Within r2SCAN, Co1 Ga1 Mg1 [I4mm] is found to have an elastic constant C12 of 71.44 GPa, an elastic constant C13 of 54.96 GPa, an elastic constant C33 of 116.4 GPa, an elastic constant C44 of 79.49 GPa, a largest spin moment on one atom of 0.866 μB and a Poisson's ratio (Hill average) of 0.214.
Within PBEsol, Al1 Cu2 V1 [Fm-3m] is found to have an elastic constant C12 of 144.8 GPa, an elastic constant C44 of 110.3 GPa, a largest spin moment on one atom of 1.202 μB and a Poisson's ratio (Hill average) of 0.351.